Computed values

* InNbS2Se2 (Pm, no. 6), under uniaxial strain of +0.75% in the [001] direction: PBE+D3(BJ) length of lattice vector a 5.789 angstrom, lattice parameter b 3.571 angstrom, cell parameter along the c axis 6.703 angstrom, density ρ 5.154 g/cm3, average nearest-neighbor distance 2.522 angstrom, minimum distance from Se to its nearest neighbors 2.646 angstrom
* In4Ga3AlN8 (P3m1, no. 156): DFT (LDA) (remark: doubtful: it includes the strain energy of another functional's geometry) E_form -0.54 eV/atom
* Al2NP (R3m, no. 160), -1% (11-20) biaxial strain: DFT (r2SCAN) theoretical band gap 0.00 eV
* Cd2VAsO7 (C2/m, no. 12), sheared by +1.8% between the [100] and [010] axes: DFT (LDA) average electron effective mass 1.92 m0